an Ag₄Zn₃Al₂(212) slab (space group P1̄) was studied in r2SCAN+rVV10, where its workfunction equals 4.6 eV. K2Lu(CO3)(PO4) (space group P21/m) was studied in DFT-HSE06, where its computed minimum direct energy gap equals 6.30 eV and its computed band gap including spin-orbit coupling equals 6.22 eV. Within DFT-r2SCAN, Ca₂Co₁₂Si₇ (space group P6̄) is found to have a modulus of rigidity (G) of 88 GPa and a modulus of elasticity in tension of 222 GPa. Within DFT-r2SCAN, the (21-31) surface of Pd12PtCu6 (space group R-3) is found to have a workfunction of 5.0 eV. Within DFT-r2SCAN, the (101) surface of Mg4ZnSe5 (space group P21) is found to have a surface energy σ of 0.5 J m⁻². Within DFT-r2SCAN, an interstitial Cl atom (Clᵢ) in Zr₄CN₃ (space group R3̄m) (remark: with one N atom pushed out of its site) is found to have a relaxation volume of one Cl interstitial of 23.3 Å3. Within r2SCAN+D4, Zr2TaTe6 (space group C2/m) is found to have a modulus of rigidity (G) of 19 GPa and a modulus of elasticity in tension of 47 GPa. Within DFT-r2SCAN, a Hf₄N₃(101̄1) slab (space group R3m) (remark: on the second side of (10−11), next to Hf) is found to have a r2SCAN energy of H₂ fragments coadsorbed on neighboring sites of -2.19 eV.